Calculated properties

With PBE+U, we obtain for NaMn2Si3O9 in #2 a formation energy of -2.76 eV per atom.
Calculations on Ag3Bi2PS6 in P-3m1 with DFT-PBEsol yield a formation energy of -0.21 eV per atom.
Calculations on TiWRu2 in #123 with PET-MAD-S 1.6 (machine-learned potential) yield a formation energy of -0.33 eV per atom.
With MACE-MPA-0 (machine-learned potential), we obtain for Pb4C3Ge in #156 (remark: doubtful: it includes the strain energy of another functional's geometry) a formation energy of 1.21 eV per atom.
Calculations on GeSiO4 in Cm (Cm order with 25% unlike pairs) with DFT-PBE yield a formation energy of -2.11 eV per atom.
With SevenNet-0 (machine-learned potential), we obtain for Fe2Co3Au3 in #115 a formation energy of 0.17 eV per atom.
With DFT-r2SCAN, we obtain for B1 tantalum(IV) carbide a formation energy of -0.73 eV per atom. When TaC (Fm-3m) is measured, the formation enthalpy is -146.4 kJ/mol (single crystal, 298 K).
Calculations on MgHfO3 in Pnma with DFT-PBEsol yield a formation energy of -3.24 eV per atom.
With DFT (LDA), we obtain for SiPI in #156 (remark: doubtful: it includes the strain energy of another functional's geometry) a formation energy of -0.21 eV per atom.
Calculations on AuCdSn2 in P-3m1 with DFT-PBEsol yield a formation energy of -0.11 eV per atom.
With DFT-PBE, we obtain for epsilon-FeSi-type nickel monosilicide a formation energy of -0.41 eV per atom. In the lab, NiSi (Pnma) shows a formation enthalpy of -20.6 kcal/mol (298 K).
With DFT-PBE, we obtain for Pb2GeSi in R3m a formation energy of 0.34 eV per atom.
Calculations on AuAgIn6 in #166 with PET-OMAD-S (machine-learned potential) yield a formation energy of 0.04 eV per atom.
With PET-OMat-S (machine-learned potential), we obtain for spinel magnesium scandium selenide a formation energy of -1.57 eV per atom.
With DFT-PBE, we obtain for InAlP2 in #166 a formation energy of -0.15 eV per atom.
Calculations on Hf4Zr2CP5 in Cm with DFT-r2SCAN yield a formation energy of -1.34 eV per atom.
With DFT-r2SCAN, we obtain for Pb3Zr2SnO9 in #8 a formation energy of -2.39 eV per atom.
With vdW-DF-cx, we obtain for Y2AsPO8 in #119 a formation energy of -2.74 eV per atom.
With SevenNet-l3i5 (machine-learned potential), we obtain for HfTaC2 in P4/mmm a formation energy of -0.84 eV per atom.
With PBE+D3(BJ), we obtain for Ge2S3Se in #156 a formation energy of -0.28 eV per atom.
With SevenNet-l3i5+D3(BJ) (machine-learned potential), we obtain for K2CdF2I2 in P4/mmm a formation energy of -1.99 eV per atom.
Calculations on Sn2Sb2O7 in #14 with MACE-MPA-0 (machine-learned potential) yield a formation energy of -1.41 eV per atom.
With PET-MAD-S 1.6 (machine-learned potential), we obtain for MgGeSi2N4 in #82 a formation energy of -0.77 eV per atom.
Calculations on InBN2 in #156 with PET-OMAD-S (machine-learned potential) yield a formation energy of 0.05 eV per atom.